Compound	Space group	System	Method	Result
Ge₂Si₂C	R3m, rhombohedral	-3% biaxial strain parallel to (0001), zero out-of-plane strain	PBE+D3(BJ)	computed bandgap energy 0.0 eV
HfZr₃O₈	Amm2, orthorhombic	biaxially strained by -2% in the (001) plane	SevenNet-0 (machine-learned potential)	atomic volume 11 Å³/atom
VSnSe4	P-3m1	+0.75% biaxial strain in the (0001) plane	PBE+D3(BJ)	unit cell dimension a 3.676 Å; c-axis lattice parameter 11.54 Å; mass per unit volume 5.972 g/cm3; avg. NN distance r_NN 2.618 Å; shortest V nearest-neighbour distance 2.550 Å; longest center-to-vertex distance in the V coordination polyhedron 2.550 Å
Ti₂VSnSe₈	P-3m1, trigonal	-3.6% biaxial strain parallel to (0001), zero out-of-plane strain	GGA-PBE	net magnetization 0.1 μ_B/atom